formula & case & functional & sphere-integrated spin magnetization of the escaping fragment at 115.41 fs [μ_B] & sphere-integrated spin magnetization of the escaping fragment at 140.88 fs [μ_B] & sphere-integrated spin magnetization of the escaping fragment at 175.97 fs [μ_B] & sphere-integrated spin magnetization of the escaping fragment at 207.69 fs [μ_B] & sphere-integrated spin magnetization of the escaping fragment at 242.48 fs [μ_B] \\
\hline
reconstruction of clean monoclinic HfO$_{2}$(001) in which 2 F were then put in place of O at 2.8 per nm² & recoil ejection of HfF from the surface, collective outward surface-normal recoil of 21.16 eV on HfF with its co-shared ligands, 4 Hf-O, 1 Hf-F and 1 F-Hf substrate bonds, Hf 1.21 Å below the highest atom, 1.06 nm² cell, 0 K, one trajectory, ejecta = kicked atoms and ligands that came along, less those that separated & r²SCAN molecular dynamics & 0.00 & 0.00 & 0.00 & 0.00 & 0.00 \\